Cs3 O4 Sb1 in No. 62 was studied in r2SCAN+rVV10 and r2SCAN, where its strongest infrared line equals 712 cm-1, its strongest infrared line's intensity equals 514 km/mol, its total infrared intensity equals 2728 km/mol and its highest polar longitudinal frequency equals 746 cm-1.

Ca3 Ge1 S4 in No. 25 was studied in r2SCAN, where its strongest infrared line equals 242 cm-1, its strongest infrared line's intensity equals 869 km/mol, its total infrared intensity equals 4472 km/mol and its highest polar longitudinal frequency equals 332 cm-1.